Simulation summary

| crystal | symmetry | system | functional | remark | result | expt. |
|---|---|---|---|---|---|---|
| ordinary Zn–O bond in the vicinity of the interface of amorphous HfO2 on amorphous InGaZnO4 | - | 0.4 Å into the amorphous HfO2 from interface 1, total charge 0, reaction: Zn-O + H2 → Zn-H + H-O | HISS | one path at one site in one model; the reactants have a lower arrangement; not checked against measurements | energy of the initial state relative to the neutral site alone and H2 in the gas 1.45 eV | - |
| monoclinic hafnium oxide | - | P substitutional on O (PO), 3-fold Hf-coordinated O site, mean distance 2.08 Å, total magnetic moment 0 μB for q = +5 and 1 μB for q = +4, metastable configuration for q = +4 | HSE | it has rearranged away from the named sites; one charge is never the lowest (negative U); the host also self-traps holes; such energies were too low in their lab check | vertical emission energy if radiative (hole capture at charge +4) 0.56 eV; vertical photoionization energy (hole release from charge +5) 4.39 eV | - |
| bare Mo(110) slab | - | reaction MoOF4 → MoF4* + O* at a full inhibitor layer of aniline (bound by aniline → C6H6N* + ½ H2; 2.6 per nm²), A = 1.54 nm² per cell | rev-vdW-DF2//r2SCAN+rVV10 | not checked against measurements | reaction energy (from the separated reactants to the adsorbed products) -0.91 eV | - |
| bare Cu(111) slab | - | reaction HfCp(NMe2)3 → C11H22HfN3* + H* (by C-H scission; HfCp(NMe2)3 = (cyclopentadienyl)tris(dimethylamido)hafnium) at a full inhibitor layer of 2,2,6,6-tetramethyl-3,5-heptanedione (enol) (bound by Hthd → C11H19O2* + ½ H2; 1.3 per nm²), A = 1.48 nm² per cell | r2SCAN+rVV10 | the inhibitors move aside, over an unknown barrier | Bader charge of the reacting Cu atom at the transition state 0.05 e; Bader charge of the reacting C atom at the transition state 0.57 e; Bader charge of the reacting H atom at the transition state -0.26 e | - |
| low-density a-InGaZnO4 (ρ = 5.24 g/cm³) | - | Zn atom (with a share of the trapped electrons; neighbours O at 1.99, 2.03 and 2.12 Å; nearest metal Ga at 2.46 Å; 4.63 Å from the defect) at interstitial H (charge -1; as a hydroxyl; nearest metals In at 2.6 Å, In at 2.6 Å, Ga at 2.7 Å, Ga at 2.8 Å and In at 2.8 Å) | r²SCAN | not checked against measurements; a learned potential made the glass; metals trap two of the electrons, and in HSE06 such forms are almost never as stable as charge +1; without the cell's charged background, about 0.2 eV higher per unit of positive charge; with the core hole its sign may differ | initial-state Zn 1s binding-energy shift (relative to its element's mean in the defect-free film) 0.52 eV; initial-state Zn 1s binding-energy shift (relative to the same atom without the defect) 0.24 eV | - |
| CH3NCHC(CH2)O(ads) on the mixed Ni–Si termination of NiSi(010) (unit cell edges b < a < c) | - | - | rev-vdW-DF2 | this method missed its lab check | formation energy (against CH4(g), H2O(g), NH3(g) and H2(g)) 2.70 eV | - |
| bare wz-ZnO(10-10) | - | reaction Zn* + 2 HCl(g) + DME(g) → Zn vacancy holding 2 H + ZnCl2(DME)(g) (DME = 1,2-dimethoxyethane) at a top Zn atom (originally bonded to 3 O), surface area of 1.34 nm² per cell | rev-vdW-DF2//r2SCAN+rVV10 | not checked against measurements | overall reaction energy per atom removed -2.17 eV | - |
| wurtzite GaN | P63mc | Mo on Ga's site, charge +3, no free-carrier scattering, 1e20 defects/cm³ | r2SCAN + T-matrix and Boltzmann transport | this method missed its lab check on dopants that give free carriers; the defect's scattering is probably a little low | lattice thermal conductivity at 300 K (perpendicular to c) 128 W/(m K); lattice thermal conductivity at 300 K (along c) 116 W/(m K) | - |
| zirconium disilicide (ZrSi2) | No. 63 | (010) face, outer planes as cut: Zr/Si/Si/Zr at depths of 0.0/0.8/2.3/3.1 Å, axes: 3.7 × 14.8 × 3.7 Å | optB88-vdW//rev-vdW-DF2 | not checked against measurements | work function 3.66 eV | ZrSi2 (Cmcm): work function = 3.95 eV |
| isolated neutral Se–Au diatomic system | - | lowest state found, head-on (180° c.m. scattering), c.m. energies | scalar-relativistic CCSD(T) | not checked against measurements | distance of closest approach (at 1 eV) 1.853 Å; distance of closest approach (at 3 eV) 1.773 Å; distance of closest approach (at 10 eV) 1.617 Å; distance of closest approach (at 30 eV) 1.416 Å; distance of closest approach (at 100 eV) 1.166 Å; distance of closest approach (at 300 eV) 0.936 Å | - |
| wurtzite AlN with B on 12.5% of the cation sites and Gd on 12.5% of the cation sites | - | stress-free, one quasi-random Al36B6Gd6N48 cell, single domain | HSE | not checked against measurements | piezoelectric constant e33 1.59 C/m²; piezoelectric constant e31 -0.59 C/m²; piezoelectric constant e15 -0.45 C/m²; piezoelectric constant e31,f of a clamped film -1.25 C/m² | - |
| amorphous SiO2 with a methylated surface, used as a model of SiOCH, having 2.8 Si-CH3 and 1.4 OH per square nanometer | - | reaction Ru(tmm)(CO)3 → Ru(tmm)(CO)2* + CO (Ru(tmm)(CO)3 = tricarbonyl(trimethylenemethane)ruthenium) at a full inhibitor layer of acetic acid (bound by AcOH + OH* → C2H3O2* + H2O; 0.7 per nm²), at a gas pressure of 10 Pa, in a 1.45 nm² simulation cell | transition-state theory on ωB97M-V//r2SCAN+rVV10 | not checked against measurements; one patch of a glass that a learned potential made; the slab may have a lower form; with estimated vibrations | Arrhenius activation energy of desorption of the gaseous product (250 °C) 0.13 eV; log10 of the rate constant of desorption of the gaseous product in s⁻¹ (250 °C) 12.8 | - |
| antipolar orthorhombic (Pbca) HfO2 with Ti on 9.38% of the cation sites | - | stress-free, one quasi-random Hf29Ti3O64 cell | r2SCAN+rVV10 | - | mean Bader charge of Ti 2.36 e; mean Bader charge of Hf 2.73 e; mean Bader charge of O -1.35 e | - |
| In–As bond scission in In(OH)2(H2O)-AsH2, a molecular model of InAs, via acidic hydrolysis with H3O⁺ in water | - | microsolvated by 3 additional H2O, c(etchant) = 1 mol/L, bond hydrolysis | ωB97M-V/SMD//B3LYP-D4 | this method missed its lab check; the metal has fewer neighbors than in many solids, so may react far more easily than its film; the metal may hold too few waters; ωB97M-V's barriers on metals are below measured ones | Gibbs energy barrier at 25 °C (largest rise from the reactants or any minimum reached first) 105.7 kJ/mol; log10 of the Eyring rate per bond in s⁻¹ (25 °C, 1 mol/L of etchant) -5.7 | - |
| perovskite SrTiO3 with 1 Ba for Sr in 4 formula units | - | (001) film at -3% biaxial strain, space group Cmm2 | r2SCAN+rVV10 | not checked against measurements; for one orientation of the dopants | mean bond length of Ba 2.758 Å; shortest bond of Ba 2.669 Å; effective coordination number of Ba 11.4; largest displacement of Ba from its ideal site 0.11 Å; mean bond length of Sr 2.717 Å; shortest bond of Sr 2.558 Å | - |
| YF3(010) | - | reaction Y* + 3 F* + 3 SiH4(g) → Y vacancy + YH3(g) + 3 SiH3F(g) at a top Y atom (originally bonded to 8 F), 1.66 nm² cell | r2SCAN+rVV10 | this method missed its lab check on which materials etch | overall reaction energy per atom removed 10.56 eV | - |